According to HSE06 on r2SCAN geometries (VASP), interstitial Cu at the (3,1) single Shockley stacking fault on the (0001) plane of silicon carbide (P63mc) (polytype 4H, Zhdanov indices listed towards the silicon face, defect charge +1, with respect to its most favourable bulk site on whichever side of the polar fault is lower in energy) (remark: not checked against measurements; uncertain by about 0.005 eV from the potential step across the fault) has a site energy (2.2 Å from the fault's middle towards the anion face, beside 4 C) of 0.014 eV.
According to r2SCAN (VASP), interstitial Ag at the coherent twin boundary on (111) in Ge (Fd-3m) (charge +1, relative to its lowest site in the bulk) (remark: not checked against measurements) has a site energy (0.0 Å from the fault's middle, beside 6 Ge) of -0.235 eV, a site energy (2.9 Å from the fault's middle, beside 4 Ge) of -0.029 eV, a site energy (3.7 Å from the fault's middle, beside 4 Ge) of -0.021 eV and a site energy (7.0 Å from the fault's middle, beside 4 Ge) of 0.002 eV.
According to PBEsol on rescaled r2SCAN geometries (VASP), Si-site N at the (111) ESF in silicon (Fd-3m) (+1 charge state, referenced to the corresponding site in the bulk) (remark: not checked against measurements) has a site energy (1.2 Å from the fault's middle, in cubic stacking) of 0.039 eV, a site energy (2.0 Å from the fault's middle, in hexagonal stacking) of 0.011 eV and a site energy (5.1 Å from the fault's middle, in cubic stacking) of -0.001 eV.
At the HSE06 on r2SCAN geometries (VASP) level, interstitial Cu at the intrinsic stacking fault on (111) in GaAs (F-43m) (charge +1, relative to its lowest site in the bulk on the polar fault's lower-energy side) (remark: not checked against measurements; uncertain by about 0.005 eV from the potential step across the fault) shows a site energy (0.1 Å from the fault's middle towards the anion face, beside 3 As and 3 Ga) of 0.007 eV.
According to HSE06 on r2SCAN geometries (VASP), C on Ga's site at the antiphase boundary on (110) in GaSb (F-43m) (charge +1, relative to its site in the bulk) (remark: not checked against measurements; the reference site may not be converged) has a site energy (1.0 Å from the fault's middle, beside 1 Ga and 3 Sb) of -0.584 eV and a site energy (3.3 Å from the fault's middle, beside 4 Sb) of -0.019 eV.
According to PBEsol on rescaled r2SCAN geometries (VASP), interstitial Na atom at an intrinsic stacking fault (ISF) on (111) in indium phosphide (F-43m) (charge state +1, relative to its most stable bulk site on the lower-energy side of the polar fault) (remark: not checked against measurements; uncertain by about 0.005 eV from the potential step across the fault) has a site energy (1.7 Å from the fault's middle towards the cation face, beside 3 P and 3 In) of -0.293 eV.
At the r2SCAN (VASP) level, Cd_Ga at the ISF on the (111) plane in gallium phosphide (F-43m) (charge state -1, relative to its bulk site on the lower-energy side of the polar fault) (remark: not checked against measurements; uncertain by about 0.005 eV from the potential step across the fault) shows a site energy (0.4 Å from the fault's middle towards the cation face, in hexagonal stacking) of -0.046 eV, a site energy (2.8 Å from the fault's middle towards the anion face, in hexagonal stacking) of -0.027 eV, a site energy (3.6 Å from the fault's middle towards the cation face, in cubic stacking) of -0.010 eV, a site energy (5.9 Å from the fault's middle towards the anion face, in cubic stacking) of 0.007 eV and a site energy (9.9 Å from the fault's middle towards the cation face, in cubic stacking) of -0.001 eV.
According to r2SCAN (VASP), Al_In at the ISF on the (111) plane in indium antimonide (F-43m) (0 charge state, referenced to the corresponding site in the bulk) (remark: not checked against measurements) has a site energy (0.5 Å from the fault's middle towards the cation face, in hexagonal stacking) of 0.014 eV, a site energy (3.3 Å from the fault's middle towards the anion face, in hexagonal stacking) of 0.016 eV, a site energy (4.3 Å from the fault's middle towards the cation face, in cubic stacking) of 0.003 eV and a site energy (7.1 Å from the fault's middle towards the anion face, in cubic stacking) of 0.006 eV.
According to PBEsol on rescaled r2SCAN geometries (VASP), Zr_Al at the ISF on the (111) plane in aluminum phosphide (F-43m) (charge state +1, relative to its bulk site on the lower-energy side of the polar fault) (remark: not checked against measurements; uncertain by about 0.005 eV from the potential step across the fault) has a site energy (0.4 Å from the fault's middle towards the cation face, in hexagonal stacking) of -0.053 eV, a site energy (2.8 Å from the fault's middle towards the anion face, in hexagonal stacking) of 0.022 eV and a site energy (3.6 Å from the fault's middle towards the cation face, in cubic stacking) of -0.057 eV.
At the RPBE on rescaled r2SCAN geometries (VASP) level, Os_Al at the ISF on the (111) plane in aluminum (Fm-3m) (vs. its position in the bulk host) (remark: not checked against measurements; the reference site may not be converged) shows a site energy (1.2 Å from the fault's middle, in hexagonal stacking) of 0.109 eV, a site energy (3.5 Å from the fault's middle, in cubic stacking) of 0.154 eV and a site energy (5.8 Å from the fault's middle, in cubic stacking) of -0.097 eV.
At the RPBE on rescaled r2SCAN geometries (VASP) level, Ge_Au at the ISF on the (111) plane in gold (Fm-3m) (vs. its position in the bulk host) (remark: not checked against measurements) shows a site energy (1.2 Å from the fault's middle, in hexagonal stacking) of -0.040 eV and a site energy (3.6 Å from the fault's middle, in cubic stacking) of -0.017 eV.
At the RPBE on rescaled PBEsol geometries level, the solute In on the (110) surface of Mo (Im-3m) (unreconstructed, with the step along [1-11], on the vicinal (5 4 -1) surface with terraces 11.5 Å wide, one In per 8.1 Å of step, relative to In in place of a top-layer Mo atom in the terrace's middle) (remark: not checked against measurements) shows a site energy (in place of a step-edge Mo atom) of -0.12 eV, a site energy (in place of a top-layer Mo atom at the step's foot) of 1.23 eV, a site energy (attached to the step as an adatom, with the extra Mo atom at the bulk's energy) of -0.08 eV and a site energy (as an adatom on the terrace, with the extra Mo atom at the bulk's energy) of 0.53 eV.